DFT results

When Sc2GeSe (P4/mmm) is calculated with TM, the volume is 20.2 Å³ per atom.

When O_N (next to 3 Ga and 3 Sc) in Sc3InGa2N6 (scandium indium gallium nitride) (Pm) (1 out of 12) is calculated with hybrid DFT (HSE06), the theoretical widest gap near the Fermi level is 1.803 eV and the theoretical gap between filled and empty levels is 0.000 eV.

When MgZr3N (magnesium zirconium nitride) (Cmcm) is calculated with hybrid DFT (HSE06), the density of states within about 0.4 eV of the Fermi level is 0.459 states/eV per atom.

We ran DFT-PBEsol on InGa7As2Sb6 (P1) and found that its lattice constant a is 4.282 Å, its lattice constant b is 7.408 Å and its lattice constant c is 14.82 Å.

We ran AM05 on Ni_B in CuBS2 (I-42d) (1 out of 10) (remark: doubtful: it includes the strain energy of another functional's geometry) and found that its substitution energy is 0.80 eV.

We ran PET-OMat-S (machine-learned potential) on a neutral C interstitial in Mg6GaSn (P4/mmm) (32-atom cell, from the pure elements) and found that its formation energy is 0.55 eV.

We ran hybrid DFT (HSE06) on Pb_Sn (site 6 of 7) in Sn7GeSi6 (R3m) (1 out of 21) and found that its density of states within about 0.4 eV of the Fermi level is 0.104 states/eV per atom.

We ran DFT (r2SCAN) on the U-Ru-Al compound URuAl (P-62m) and found that its density of states within about 0.4 eV of the Fermi level is 1.153 states/eV per atom, its spin polarisation near the Fermi level is 35.57 % and its largest spin moment on one atom is 1.994 μB.

When the (010) surface plane of In-Bi compound In4Bi (C2/m) (9.4-Å-thick slab) is calculated with DFT-PBEsol, the mean distance to the nearest neighbour is 3.157 Å, the distance between the film's outermost nuclei is 7.059 Å and the shortest distance between two atoms is 3.089 Å.

When neutral V_In in Pt5InGe (platinum indium germanide) (P4/mmm) (28-atom cell, chemical potentials of the pure elements) is calculated with MS-PBEl (remark: doubtful: it includes the strain energy of another functional's geometry), the formation energy is 3.51 eV.

When a neutral C vacancy in Zr3VC2 (P63/mmc) (36-atom cell) is calculated with DFT (r2SCAN) (remark: not the ground state; doubtful: the cells may differ in a second way, such as a distortion that only some of them made, so their differences needn't come from the stated change), the density of states within about 0.4 eV of the Fermi level is 0.604 states/eV per atom, the spin polarisation near the Fermi level is -10.38 %, the net spin moment of the cell is 9.826 μB and the largest spin moment on one atom is 1.916 μB.

We ran hybrid DFT (HSE06) on the Ti-Ru-Al compound TiRuAl2 (F-43m) and found that its lattice constant a is 6.091 Å, its density is 5.965 g/cm³, its mean distance to the nearest neighbour is 2.637 Å and its mean distance from Ru to its 8 nearest neighbours is 2.637 Å.

When neutral V_F (next to 1 Al) in weberite (Na2MgAlF7) (44-atom cell, chemical potentials of the pure elements) is calculated with SevenNet-0+D3(BJ) (machine-learned potential), the formation energy is 4.84 eV.

When BaAg2HfSe4 (barium silver hafnium selenide) (I222) is calculated with SCAN (remark: doubtful: it includes the strain energy of another functional's geometry), the formation energy is -1.15 eV per atom.

When the (11-20) surface plane of Sc-Ir-Ag compound Sc4Ir3Ag (R-3m) (4.6-Å-thick slab) is calculated with DFT (r2SCAN), the surface energy is 1.52 J/m².

When the (100) surface of NaBaAgSnSe4 (I-4) (3.7 Å film) is calculated with optB88-vdW, the electron affinity is 4.16 eV.